With r2SCAN, we obtain for GeO8Si2Sn in Pm (+2% (010) biaxial strain, out-of-plane dimension fixed) a theoretical band gap of 2.3 eV.

With PBE0@PBE, we obtain for MoS3TeW in P3m1 (+3% (0001) biaxial strain, out-of-plane dimension fixed) a theoretical band gap of 1.2 eV.